PET-MAD-S 1.6 (machine-learned potential) run on Sn2Ti2Zn2Zr (space group Fmmm) (remark: without LO-TO splitting) finished: ω_max(Γ) = 297 cm-1
rigid-ion Morse (force field) run on Mg2Zn3O5 (space group R3m), -3% uniaxial strain along [0001], other dimensions held finished: strain energy E_s = 7.451 meV atom⁻¹, uniaxial stress σ (positive in tension) = -6.729 GPa